First-principles data

- amorphous InGaZnO₄, O atom (bonded to 3 In and 1 Zn; 3.56 Å from the defect) (the higher in coupling of 2 such) at interstitial H (charge -1; as H on metal; nearest metals In at 1.7 Å, Ga at 1.9 Å, Ga at 2.9 Å, In at 3.4 Å and In at 3.5 Å): HSE06 on r2SCAN geometries (remark: such values missed their lab check; a learned potential made the glass; usually not the lowest form at this charge) quadrupole coupling C_Q of ¹⁷O 3.23 MHz